Simulation summary

Formula & Symmetry & Functional & Remark & Result \\
\hline
MgBeGe2AsP3 & P1, #1 & PBEsol & doubtful & total (electronic + ionic) dielectric constant 13 \\
LaLuO3 (lanthanum lutetium oxide) & P3m1, #156 & PBEsol & - & cell length a 3.748 Å; lattice constant c 5.873 Å; D_calc 8.412 g/cm^3; mean nearest-neighbor separation 2.270 Å; shortest La–neighbor distance in the first coordination shell 2.324 Å; longest La bond length in the first coordination shell 2.619 Å \\